Computed values

According to r²SCAN, Nb on Sn's site in rutile SnO2 (P42/mnm) (charge +1) has a distance of the niobium atom from its nominal lattice position of 0.00 angstrom. According to r²SCAN, a niobium dopant on a gallium site (NbGa) in gallium(III) nitride (GaN) (charge +2) has a distance of the niobium atom from its nominal lattice position of 0.04 angstrom. According to r²SCAN, a niobium dopant on an indium site (NbIn) in indium(III) phosphide (InP) (neutral, 2 unpaired electrons) has a distance of the niobium atom from its nominal lattice position of 0.00 angstrom.